Computed values

Crystal, Symmetry, Case, Theory, Remark, Result
Be1 Cd2 S2 Se1, Imm2, -, DFT (PBE), -, harmonic mean of the directional hole effective masses 0.336 m0
C6 Pb1 Si5, P31m, -, PBE+D3(BJ), -, harmonic mean of the directional hole effective masses 0.663 m0
Al1 Ga1 N2, Pmc21, -3% uniaxial strain along [010], DFT (PBEsol), -, harmonic mean of the directional hole effective masses 0.642 m0; strain energy 9.178 meV atom⁻¹; σ_uniaxial (tensile > 0) -8.829 GPa
BaPbHf2O6, P4/mmm, -, LDA+U, doubtful, harmonic mean of the directional hole effective masses 1.481 m0
K2TaNbO6, R3m, at 6 GPa, DFT (PBEsol), doubtful, harmonic mean of the directional hole effective masses 1.419 m0
Ba1 O6 Sc2 Ti1, R32, -, DFT (PBE), doubtful, harmonic mean of the directional hole effective masses 1.621 m0
Ba1 Ca1 O6 Zr2, P4/mmm, on the lattice of SrCaZr2O6, DFT (PBE), doubtful, harmonic mean of the directional hole effective masses 1.244 m0
Ca2 N2 Zn1, I4/mmm, -, DFT (PBEsol), -, harmonic mean of the directional hole effective masses 0.764 m0
hafnium orthosilicate, F-43m, -, DFT (PBEsol), doubtful, harmonic mean of the directional hole effective masses 1.957 m0
BiSbS3, C2, +3% biaxial strain in the (001) plane, DFT (PBEsol), -, harmonic mean of the directional hole effective masses 0.726 m0; strain energy 4.577 meV atom⁻¹; mean in-plane normal stress in the tension-positive convention 0.938 GPa
BaTaSbO6, F-43m, -, LAK, doubtful, harmonic mean of the directional hole effective masses 1.496 m0
Cs2LiBiCl6, P4/mmm, -, PBE+D3(BJ), doubtful, harmonic mean of the directional hole effective masses 2.145 m0
S7 Se1 Sn4, Pm, +3% uniaxial strain along [100], PBE+D3(BJ), doubtful, harmonic mean of the directional hole effective masses 0.643 m0
rhombohedral yttrium oxyfluoride, R-3m, +1.2% biaxial strain in the (0001) plane, DFT (PBE), -, harmonic mean of the directional hole effective masses 2.586 m0
Al4 As1 Sb3, P-4m2, on the lattice of Ga4AsSb3, DFT (PBE), -, harmonic mean of the directional hole effective masses 0.170 m0
Al2 O6 Sr1 Ti1, P4/mmm, on the lattice of SrAl2ZrO6, DFT (PBEsol), -, harmonic mean of the directional hole effective masses 0.625 m0